First-principles data

We ran HSE06, on the structure from r²SCAN, of the electrons alone, at long wavelengths on BiF6OTa [Pnma, No. 62] and found that its HSE06 birefringence is 0.277 and its n_HSE06 is 1.715.
When B2NaO6Ta [P-31c, No. 163] is calculated with HSE06, on the structure from r²SCAN, of the electrons alone, at long wavelengths, the HSE06 birefringence is 0.238 and the n_HSE06 is 1.764.
When ordered LiI0.5Cl0.5 [Fd-3m, No. 227] is calculated with HSE06, on the structure from r²SCAN+rVV10, of the electrons alone, at long wavelengths, the HSE06 birefringence is 0.000 and the n_HSE06 is 1.857.
We ran HSE06, on the structure from r²SCAN, of the electrons alone, at long wavelengths on BeC4O4 [I-4] and found that its HSE06 birefringence is 0.472 and its n_HSE06 is 1.754.
As measured, O2Te (Pbca) has a size of the birefringence of 0.35 (tellurite, single crystal, at 671 nm) and a refractive index of 2.18 (tellurite, orthorhombic, at 671 nm). When β-O2Te [Pbca, No. 61] is calculated with HSE06, on the structure from r²SCAN, of the electrons alone, at long wavelengths, the HSE06 birefringence is 0.290 and the n_HSE06 is 2.075.
When AlCF4MgN2Na [Pnma, No. 62] is calculated with HSE06, on the structure from r²SCAN, of the electrons alone, at long wavelengths, the HSE06 birefringence is 0.265 and the n_HSE06 is 1.515.
We ran HSE06, on the structure from r²SCAN, of the electrons alone, at long wavelengths on LiC2O2 [I4/m] and found that its HSE06 birefringence is 0.346 and its n_HSE06 is 1.540.
We ran HSE06, on the structure from r²SCAN, of the electrons alone, at long wavelengths on NaMgSc(CN2)F4 [Pnma] and found that its HSE06 birefringence is 0.318 and its n_HSE06 is 1.569.